Relaxed structures from a DFT study of S on C's site next to interstitial H in C (Fd-3m)

They can include metastable forms, forms that only their symmetry keeps from distorting, and reference structures, such as a clean host or a free molecule. Many lattices were held, and may come from another functional. Learned potentials proposed many of the starting structures, and made any amorphous part.

A supercell with the defect (95 C, 1 H and 1 S atoms, charge +1), relaxed in r2SCAN:
97
Lattice="-7.1196 3.5598 3.5598 -7.1196 -5.3397 1.7799 0 1.7799 8.8994" pbc="T T T"
C -3.995 -2.219 1.33
C -2.212 -0.436 1.357
C -4.887 -3.109 2.225
C -3.11 -1.336 2.225
C -4.897 0.434 2.236
C -1.331 0.449 2.234
C -7.559 -3.999 3.124
C -5.78 -2.224 3.112
C -4.001 -0.453 3.11
C -7.561 -0.447 3.116
C -5.768 1.307 3.118
C -2.225 1.337 3.115
C -10.24 -3.105 4.017
C -6.673 -3.111 4.006
C -8.457 -1.323 4.016
C -4.895 -1.339 4.003
C -6.673 0.432 4.009
C -3.12 0.437 3.993
C -8.415 2.182 4.048
C -4.898 2.219 4
C -11.123 -2.221 4.899
C -7.564 -2.222 4.894
C -5.786 -0.454 4.891
C -2.227 -0.473 4.865
C -9.341 -0.44 4.899
C -7.549 1.308 4.922
C -4.024 1.328 4.87
C -5.758 3.112 4.919
C -1.338 0.408 5.729
C -3.148 2.223 5.735
C -8.457 -3.113 5.779
C -13.743 -1.333 5.819
C -10.237 -1.33 5.783
C -6.682 -1.337 5.785
C -8.455 0.436 5.794
C -4.909 0.437 5.777
C -6.668 2.22 5.796
C -2.319 1.234 6.509
C -7.565 -4.008 6.659
C -9.345 -2.223 6.661
C -5.789 -2.227 6.666
C -4.032 -0.475 6.659
C -11.117 -0.443 6.675
C -7.565 -0.444 6.673
C -9.339 1.329 6.669
C -5.783 1.332 6.677
C -7.559 3.112 6.676
C -3.159 0.401 7.525
C -6.672 -3.121 7.554
C -12.005 -1.332 7.574
C -8.462 -1.326 7.557
C -4.91 -1.344 7.562
C -10.236 0.448 7.56
C -6.676 0.444 7.567
C -8.455 2.213 7.553
C -4.903 2.229 7.565
C -6.674 4.005 7.56
C -7.516 -2.176 8.41
C -11.125 1.331 8.447
C -4.023 1.345 8.447
H -2.176 1.393 8.396
C -11.124 -2.222 8.458
C -12.902 -0.443 8.454
C -9.344 -0.431 8.453
C -5.778 -0.438 8.455
C -7.562 1.335 8.451
C -5.786 3.12 8.455
C -10.266 -1.282 9.348
C -4.895 0.449 9.344
C -12.027 0.455 9.341
C -8.455 0.451 9.343
C -10.242 2.212 9.334
C -6.674 2.223 9.342
S -8.554 -3.212 9.444
C -6.665 -1.322 9.351
C -3.156 2.266 9.389
C -5.767 -2.22 10.237
C -11.147 -0.417 10.236
C -7.56 -0.429 10.237
C -9.345 1.335 10.23
C -5.781 1.336 10.235
C -7.563 3.105 10.229
C -9.437 -2.056 10.336
C -4.029 3.129 10.263
C -12.024 -1.326 11.126
C -6.671 0.449 11.126
C -10.241 0.458 11.129
C -8.453 2.216 11.12
C -6.63 3.971 11.123
C -8.455 -1.278 11.16
C -12.896 -0.443 12.013
C -9.346 -0.415 12.04
C -11.125 1.34 12.014
C -9.334 3.093 12.005
C -7.401 4.796 12.114
C -12.011 0.448 12.905
C -10.234 2.226 12.903

A supercell with the defect (95 C, 1 H and 1 S atoms, charge +1), relaxed in HSE06:
97
Lattice="-7.1196 3.5598 3.5598 -7.1196 -5.3397 1.7799 0 1.7799 8.8994" pbc="T T T"
C -3.996 -2.219 1.33
C -2.212 -0.436 1.356
C -4.887 -3.109 2.225
C -3.11 -1.336 2.225
C -4.897 0.434 2.236
C -1.331 0.449 2.234
C -7.559 -3.999 3.124
C -5.78 -2.224 3.112
C -4.001 -0.452 3.11
C -7.561 -0.446 3.116
C -5.768 1.308 3.118
C -2.225 1.337 3.115
C -10.24 -3.105 4.017
C -6.673 -3.111 4.006
C -8.457 -1.322 4.016
C -4.895 -1.339 4.003
C -6.673 0.432 4.009
C -3.119 0.437 3.993
C -8.415 2.183 4.047
C -4.898 2.219 4
C -11.123 -2.221 4.899
C -7.564 -2.222 4.894
C -5.786 -0.454 4.891
C -2.227 -0.473 4.865
C -9.341 -0.44 4.899
C -7.549 1.308 4.922
C -4.024 1.328 4.87
C -5.758 3.112 4.919
C -1.338 0.408 5.729
C -3.148 2.224 5.735
C -8.457 -3.113 5.779
C -13.743 -1.332 5.82
C -10.236 -1.33 5.783
C -6.681 -1.337 5.785
C -8.455 0.436 5.794
C -4.908 0.438 5.777
C -6.668 2.22 5.796
C -2.32 1.233 6.509
C -7.565 -4.008 6.659
C -9.346 -2.223 6.662
C -5.79 -2.227 6.666
C -4.032 -0.475 6.658
C -11.117 -0.442 6.675
C -7.566 -0.445 6.674
C -9.339 1.33 6.669
C -5.783 1.332 6.677
C -7.559 3.112 6.675
C -3.158 0.401 7.525
C -6.672 -3.121 7.554
C -12.005 -1.332 7.574
C -8.462 -1.326 7.557
C -4.909 -1.345 7.562
C -10.235 0.448 7.56
C -6.676 0.444 7.567
C -8.455 2.213 7.552
C -4.902 2.229 7.564
C -6.673 4.005 7.56
C -7.517 -2.177 8.411
C -11.125 1.331 8.448
C -4.022 1.345 8.447
H -2.179 1.391 8.398
C -11.124 -2.221 8.458
C -12.902 -0.443 8.454
C -9.345 -0.431 8.453
C -5.779 -0.439 8.455
C -7.562 1.334 8.451
C -5.786 3.119 8.454
C -10.266 -1.282 9.347
C -4.895 0.449 9.344
C -12.027 0.456 9.341
C -8.455 0.451 9.343
C -10.242 2.212 9.334
C -6.674 2.223 9.342
S -8.555 -3.213 9.445
C -6.665 -1.322 9.352
C -3.155 2.266 9.388
C -5.767 -2.22 10.238
C -11.147 -0.417 10.236
C -7.56 -0.429 10.238
C -9.345 1.335 10.23
C -5.781 1.336 10.235
C -7.563 3.105 10.229
C -9.438 -2.057 10.337
C -4.029 3.13 10.263
C -12.023 -1.326 11.126
C -6.671 0.449 11.126
C -10.241 0.457 11.128
C -8.453 2.216 11.12
C -6.63 3.971 11.123
C -8.454 -1.279 11.161
C -12.896 -0.443 12.014
C -9.346 -0.415 12.04
C -11.125 1.34 12.014
C -9.334 3.094 12.005
C -7.401 4.795 12.115
C -12.011 0.448 12.905
C -10.234 2.226 12.903

A supercell with the defect (95 C, 1 H and 1 S atoms, charge +1), relaxed in PBEsol:
97
Lattice="-7.1196 3.5598 3.5598 -7.1196 -5.3397 1.7799 0 1.7799 8.8994" pbc="T T T"
C -3.995 -2.219 1.33
C -2.212 -0.436 1.356
C -4.887 -3.109 2.225
C -3.11 -1.336 2.225
C -4.897 0.434 2.236
C -1.331 0.45 2.234
C -7.559 -3.999 3.124
C -5.779 -2.224 3.112
C -4 -0.453 3.11
C -7.561 -0.446 3.116
C -5.768 1.307 3.118
C -2.225 1.337 3.115
C -10.24 -3.104 4.017
C -6.673 -3.111 4.006
C -8.457 -1.322 4.016
C -4.895 -1.339 4.003
C -6.673 0.432 4.009
C -3.12 0.437 3.993
C -8.416 2.183 4.047
C -4.899 2.219 4
C -11.123 -2.221 4.899
C -7.564 -2.222 4.894
C -5.786 -0.454 4.891
C -2.227 -0.474 4.864
C -9.341 -0.44 4.899
C -7.548 1.307 4.922
C -4.025 1.327 4.87
C -5.758 3.112 4.92
C -1.337 0.407 5.729
C -3.148 2.224 5.735
C -8.457 -3.113 5.779
C -13.743 -1.332 5.82
C -10.237 -1.329 5.783
C -6.681 -1.337 5.785
C -8.455 0.436 5.794
C -4.908 0.437 5.777
C -6.668 2.22 5.796
C -2.322 1.23 6.505
C -7.565 -4.008 6.659
C -9.345 -2.223 6.661
C -5.789 -2.227 6.666
C -4.033 -0.476 6.658
C -11.117 -0.442 6.674
C -7.565 -0.444 6.673
C -9.339 1.329 6.669
C -5.782 1.332 6.677
C -7.558 3.112 6.675
C -3.158 0.402 7.525
C -6.672 -3.122 7.554
C -12.004 -1.332 7.574
C -8.463 -1.325 7.557
C -4.91 -1.345 7.562
C -10.236 0.448 7.56
C -6.676 0.444 7.567
C -8.455 2.212 7.552
C -4.902 2.229 7.564
C -6.673 4.005 7.56
C -7.513 -2.174 8.408
C -11.125 1.331 8.447
C -4.022 1.345 8.447
H -2.188 1.382 8.408
C -11.124 -2.221 8.458
C -12.902 -0.443 8.454
C -9.344 -0.431 8.452
C -5.778 -0.438 8.455
C -7.561 1.335 8.451
C -5.786 3.12 8.454
C -10.266 -1.281 9.347
C -4.895 0.449 9.344
C -12.027 0.456 9.341
C -8.455 0.451 9.343
C -10.242 2.212 9.333
C -6.674 2.223 9.341
S -8.553 -3.212 9.443
C -6.664 -1.322 9.352
C -3.155 2.266 9.388
C -5.767 -2.22 10.237
C -11.147 -0.417 10.236
C -7.56 -0.429 10.237
C -9.345 1.335 10.23
C -5.781 1.336 10.235
C -7.562 3.105 10.228
C -9.441 -2.052 10.34
C -4.03 3.131 10.264
C -12.024 -1.326 11.126
C -6.671 0.449 11.126
C -10.241 0.458 11.129
C -8.453 2.216 11.119
C -6.63 3.97 11.122
C -8.453 -1.278 11.162
C -12.897 -0.443 12.013
C -9.347 -0.415 12.041
C -11.125 1.34 12.014
C -9.334 3.094 12.005
C -7.397 4.792 12.117
C -12.011 0.448 12.905
C -10.234 2.226 12.903

A supercell with the defect (95 C, 1 H and 1 S atoms, charge +1), relaxed in RPBE:
97
Lattice="-7.1196 3.5598 3.5598 -7.1196 -5.3397 1.7799 0 1.7799 8.8994" pbc="T T T"
C -3.996 -2.219 1.33
C -2.212 -0.436 1.356
C -4.887 -3.109 2.225
C -3.11 -1.336 2.225
C -4.897 0.434 2.236
C -1.331 0.449 2.233
C -7.559 -3.999 3.124
C -5.78 -2.224 3.112
C -4 -0.453 3.11
C -7.561 -0.446 3.116
C -5.768 1.307 3.119
C -2.225 1.337 3.115
C -10.24 -3.105 4.017
C -6.673 -3.111 4.006
C -8.457 -1.322 4.016
C -4.895 -1.339 4.003
C -6.673 0.432 4.009
C -3.12 0.437 3.993
C -8.417 2.183 4.048
C -4.898 2.219 4
C -11.124 -2.221 4.899
C -7.564 -2.222 4.894
C -5.786 -0.454 4.891
C -2.227 -0.474 4.865
C -9.341 -0.44 4.899
C -7.548 1.307 4.922
C -4.025 1.327 4.87
C -5.758 3.112 4.92
C -1.337 0.407 5.729
C -3.148 2.224 5.735
C -8.457 -3.113 5.779
C -13.743 -1.332 5.82
C -10.237 -1.329 5.783
C -6.681 -1.337 5.785
C -8.455 0.436 5.794
C -4.908 0.437 5.777
C -6.668 2.22 5.796
C -2.322 1.231 6.506
C -7.564 -4.008 6.659
C -9.345 -2.223 6.661
C -5.789 -2.227 6.666
C -4.033 -0.475 6.658
C -11.117 -0.442 6.674
C -7.565 -0.444 6.673
C -9.339 1.329 6.669
C -5.783 1.332 6.677
C -7.559 3.112 6.675
C -3.158 0.401 7.526
C -6.672 -3.122 7.554
C -12.004 -1.332 7.574
C -8.463 -1.325 7.557
C -4.91 -1.345 7.562
C -10.236 0.448 7.56
C -6.676 0.444 7.567
C -8.455 2.212 7.552
C -4.902 2.229 7.564
C -6.673 4.005 7.56
C -7.514 -2.175 8.409
C -11.125 1.331 8.447
C -4.022 1.345 8.447
H -2.183 1.386 8.403
C -11.124 -2.222 8.459
C -12.902 -0.443 8.454
C -9.344 -0.431 8.452
C -5.778 -0.438 8.455
C -7.561 1.334 8.451
C -5.786 3.119 8.454
C -10.266 -1.282 9.347
C -4.895 0.449 9.344
C -12.027 0.456 9.341
C -8.455 0.451 9.343
C -10.242 2.212 9.334
C -6.674 2.223 9.342
S -8.553 -3.211 9.443
C -6.665 -1.322 9.352
C -3.155 2.265 9.389
C -5.767 -2.22 10.237
C -11.147 -0.417 10.236
C -7.56 -0.429 10.237
C -9.345 1.335 10.23
C -5.781 1.336 10.235
C -7.562 3.106 10.229
C -9.44 -2.053 10.339
C -4.029 3.13 10.263
C -12.024 -1.326 11.126
C -6.671 0.449 11.126
C -10.241 0.458 11.129
C -8.453 2.216 11.12
C -6.63 3.97 11.122
C -8.453 -1.278 11.161
C -12.897 -0.443 12.013
C -9.347 -0.415 12.041
C -11.125 1.34 12.014
C -9.334 3.094 12.005
C -7.398 4.793 12.117
C -12.011 0.448 12.905
C -10.234 2.226 12.903
